According to hybrid DFT (HSE06), a neutral I vacancy in Ca3PI3 (space group Pm-3m) (28-atom cell) (remark: doubtful) has a calculated widest gap in the density of states around EF of 1.125 eV. At the PBE0 level, a neutral oxygen vacancy (1-fold site) in tetragonal PbTiO3 (space group P4mm) (30 atoms per supercell) shows a calculated widest gap in the density of states around EF of 1.736 eV and a calculated electronic gap between occupied and empty levels of 1.710 eV. At the DFT (PBEsol) level, a neutral oxygen vacancy (next to 1 Mg and 3 Ti) in Mg2Ti3O8 (space group P63mc) (26 atoms per supercell) shows a calculated widest gap in the density of states around EF of 1.862 eV and a calculated electronic gap between occupied and empty levels of 0.765 eV. At the PBE+D3 level, Se (space group P3121) shows a calculated widest gap in the density of states around EF of 0.458 eV and a calculated electronic gap between occupied and empty levels of 0.458 eV. Experiment gives Se (P3121) a band gap of 1.85 eV (300 K). At the hybrid DFT (HSE06) level, a neutral selenium vacancy (site 2 of 4) in GeSb2Se4 (space group R3m) (28 atoms per supercell) (remark: doubtful: the step to a band edge, which was taken from another method's bands, may not hold here) shows a calculated widest gap in the density of states around EF of 0.533 eV and a calculated electronic gap between occupied and empty levels of 0.533 eV. At the DFT (r2SCAN) level, an arsenic atom occupying a sulfur lattice site (site 1 of 6) in Cd5HgS6 (space group P3m1) (sublattice concentration 1/18) shows a calculated widest gap in the density of states around EF of 0.892 eV and a calculated electronic gap between occupied and empty levels of 0.000 eV. At the DFT (PBE) level, Zn substituting for Ag in rock-salt AgCl (space group Fm-3m) (1 in 16) shows a calculated widest gap in the density of states around EF of 1.055 eV and a calculated electronic gap between occupied and empty levels of 0.000 eV. Measurements on undoped AgCl (Fm-3m) find a band gap of 3.2 eV (indirect). According to HSEsol, a silicon atom occupying a calcium lattice site in CaF2 (space group Fm-3m) (sublattice concentration 1/8) has a calculated widest gap in the density of states around EF of 6.042 eV and a calculated electronic gap between occupied and empty levels of 6.042 eV. In the lab, undoped CaF2 (Fm-3m) shows a band gap of 12.1 eV. At the TASK level, neutral oxygen at an interstitial site in NaLiSiH6 (space group F-43m) (36 atoms per supercell) shows a calculated widest gap in the density of states around EF of 4.152 eV and a calculated electronic gap between occupied and empty levels of 4.152 eV. At the GFN1-xTB (tight binding) level, a vanadium atom occupying a molybdenum lattice site in WMoS3Se (space group P3m1) (sublattice concentration 1/4) shows a calculated widest gap in the density of states around EF of 0.378 eV and a calculated electronic gap between occupied and empty levels of 0.000 eV. At the HSE06@PBE level, a sulfur atom occupying a selenium lattice site in Cd2SeTe (space group R3m) (sublattice concentration 1/7) shows a calculated widest gap in the density of states around EF of 0.894 eV and a calculated electronic gap between occupied and empty levels of 0.894 eV. At the revPBE+D3(BJ) level, a neutral bismuth vacancy (site 2 of 4) in Bi4P2Te5Se (space group P3m1) (36 atoms per supercell) shows a calculated widest gap in the density of states around EF of 0.231 eV and a calculated electronic gap between occupied and empty levels of 0.000 eV.